DFT results

crystal & space group & system & method & remark & result \\
\hline
Ga4AuAg2Sr & I4/mmm & under uniaxial strain of +2.4% in the [001] direction & r2SCAN & doubtful & strain energy 0.998 meV/atom \\
Hf2S & P63/mmc & under uniaxial strain of -2.4% in the [1-100] direction, other dimensions fixed & r2SCAN & - & strain energy 7.822 meV/atom; uniaxial stress (+ tensile, − compressive) -5.450 GPa \\
Si5Ge6C & P3m1 & under uniaxial strain of -0.75% in the [0001] direction & r2SCAN & - & strain energy 0.727 meV/atom; uniaxial stress (+ tensile, − compressive) -1.458 GPa \\
Al4BaO7 & C2/c & under uniaxial strain of +1.2% in the [001] direction & MACE-MPA-0 (machine-learned potential) & - & strain energy 0.982 meV/atom; uniaxial stress (+ tensile, − compressive) 1.833 GPa \\
cubic antiperovskite SnCa3O & - & +0.75% (110) biaxial strain & SevenNet-l3i5 (machine-learned potential) & - & strain energy 0.888 meV/atom; average in-plane stress (tensile positive) 0.825 GPa \\
C16 CuAl2 & - & under uniaxial strain of -0.75% in the [100] direction & PET-OMAD-S (machine-learned potential) & - & strain energy 0.250 meV/atom; uniaxial stress (+ tensile, − compressive) -0.739 GPa \\
Zr4N5 & I4/m & +0.8% biaxial strain in the (001) plane & PET-OMAD-S (machine-learned potential) & - & strain energy 1.414 meV/atom; average in-plane stress (tensile positive) 2.116 GPa \\
In2Zr3S6 & C2/m & -0.75% (010) biaxial strain & PET-OMAD-S (machine-learned potential) & - & strain energy 0.753 meV/atom; average in-plane stress (tensile positive) -0.712 GPa \\
Sr2SnH8 & C2/m & -1% biaxial strain in the (001) plane & PET-OMAD-S (machine-learned potential) & - & strain energy 0.485 meV/atom; average in-plane stress (tensile positive) -0.589 GPa \\
C12H4I4O2S4 & P-1 & -0.5% (100) biaxial strain & r2SCAN+rVV10 & - & strain energy 0.129 meV/atom; average in-plane stress (tensile positive) -0.166 GPa \\
In3GaTeSe3 & R3m & -1.6% uniaxial strain along [11-20] & PET-OMat-S+D3(BJ) (machine-learned potential) & - & strain energy 1.263 meV/atom; uniaxial stress (+ tensile, − compressive) -0.871 GPa \\
HfO & P-62m & under uniaxial strain of -3% in the [11-20] direction, other dimensions fixed & MACE-MPA-0 (machine-learned potential) & - & strain energy 8.375 meV/atom; uniaxial stress (+ tensile, − compressive) -7.450 GPa \\
tetragonal LaVO4 & I41/amd & +2% uniaxial strain along [100], other dimensions held & SOGGA & - & strain energy 3.061 meV/atom; uniaxial stress (+ tensile, − compressive) 3.521 GPa \\
AlInTe2 & Cm & under uniaxial strain of +3% in the [100] direction & SevenNet-l3i5 (machine-learned potential) & - & strain energy 2.871 meV/atom; uniaxial stress (+ tensile, − compressive) 0.912 GPa \\
GaAu2Mg & Fm-3m & +0.8% (001) biaxial strain & r2SCAN & doubtful: the k-mesh, or the interpolation on it, may be too coarse & strain energy -0.849 meV/atom; average in-plane stress (tensile positive) -0.353 GPa \\
Ti3Ru3IrPt2Sn3 & Imm2 & +0.75% uniaxial strain along [100] & r2SCAN & - & strain energy 0.442 meV/atom; uniaxial stress (+ tensile, − compressive) 1.234 GPa \\
GdY3Cu2O8 & Amm2 & +1% uniaxial strain along [010] & CHGNet 0.3.0 (machine-learned potential) & - & strain energy 0.977 meV/atom; uniaxial stress (+ tensile, − compressive) 2.400 GPa \\
TaAs2 & C2/m & -3% uniaxial strain along [010] & PET-OMAD-S (machine-learned potential) & - & strain energy 7.442 meV/atom; uniaxial stress (+ tensile, − compressive) -4.551 GPa \\
TiFe4In & F-43m & +0.8% biaxial strain in the (111) plane & LDA & doubtful & strain energy 1.724 meV/atom; average in-plane stress (tensile positive) 2.871 GPa \\
GaNiHf & P-62m & under uniaxial strain of +1% in the [0001] direction & MACE-MPA-0 (machine-learned potential) & - & strain energy 0.308 meV/atom; uniaxial stress (+ tensile, − compressive) 0.628 GPa \\
CdBa2As2 & Ibam & +4.5% [001]/[010] shear strain & PBEsol & - & strain energy 2.777 meV/atom; τ 0.623 GPa \\
Sb3S3O2 & I4/mmm & -1.5% (001) biaxial strain & rev-vdW-DF2 & - & strain energy 6.019 meV/atom; average in-plane stress (tensile positive) -3.268 GPa \\
TiSrN2O8 & C2/c & -3.6% (100) biaxial strain, out-of-plane dimension fixed & r2SCAN & - & strain energy 25.21 meV/atom; average in-plane stress (tensile positive) -9.693 GPa \\
SnAgSb & P3m1 & +1% (0001) biaxial strain, out-of-plane dimension fixed & PET-OMAD-S (machine-learned potential) & - & strain energy 1.875 meV/atom; average in-plane stress (tensile positive) 1.199 GPa \\